Q: What does DD-PBE0 on HSE06 geometries give for interstitial oxygen in hexagonal La2O3 (space group No. 164) (charge +1, spin 1/2, about Ci symmetry, nucleus: La with 7 O at 2.37 to 2.75 Å, 4.11 Å from the atom with the most spin, mean of 2 alike) (remark: this charge is never the stable one; the isotropic part lacks core polarization)?
A: The ¹³⁹La isotropic hyperfine coupling constant is 1.23 MHz and the b(¹³⁹La) (A∥ = a_iso + 2b) is 0.49 MHz.